Simulation summary

1. rhombohedral Co₂Ga₂SnGe (R3m): PBEsol modulus of rigidity (G) 41 GPa, Young modulus 110 GPa
2. orthorhombic AcZrO₂N (Pna2₁): r2SCAN modulus of rigidity (G) 89 GPa, Young modulus 228 GPa
3. YCoC2 (P41): r2SCAN modulus of rigidity (G) 96 GPa, Young modulus 245 GPa
4. rhombohedral CoRhO₃ (R3c): r²SCAN+U modulus of rigidity (G) 83 GPa, Young modulus 218 GPa
5. Na8Al6HSi6O26F (P1): r2SCAN modulus of rigidity (G) 32 GPa, Young modulus 79 GPa
6. tetragonal Mn₂CoAu (P4/nmm): r2SCAN modulus of rigidity (G) 60 GPa, Young modulus 156 GPa
7. triclinic LiSrCu₇Mn₃Ge₄Se₁₆ (P1): r2SCAN modulus of rigidity (G) 18 GPa, Young modulus 49 GPa
8. tetragonal NaIr₅P₃ (P4/nmm): r2SCAN modulus of rigidity (G) 76 GPa, Young modulus 195 GPa
9. tetragonal CuMg₂InTe₄ (I-4): r²SCAN+rVV10 modulus of rigidity (G) 16 GPa, Young modulus 44 GPa
10. orthorhombic Sc₃Ir₂Si₃ (Cmcm): r2SCAN modulus of rigidity (G) 85 GPa, Young modulus 215 GPa
11. orthorhombic TaVO₄ (Cmmm): r2SCAN modulus of rigidity (G) 102 GPa, Young modulus 265 GPa
12. Ca4ScGaAl2O10 (P21/c): PBEsol modulus of rigidity (G) 67 GPa, Young modulus 171 GPa
13. TiVB3 (Cmcm): PBEsol modulus of rigidity (G) 259 GPa, Young modulus 591 GPa
14. orthorhombic Mn₅Al₂B₂ (Cmce): r2SCAN modulus of rigidity (G) 92 GPa, Young modulus 220 GPa
15. orthorhombic K₂Sc₁₂Ge₃PS₁₁ (Ama2): r2SCAN modulus of rigidity (G) 38 GPa, Young modulus 95 GPa
16. triclinic LiInSiTeSe₃ (P1): r²SCAN+rVV10 modulus of rigidity (G) 17 GPa, Young modulus 42 GPa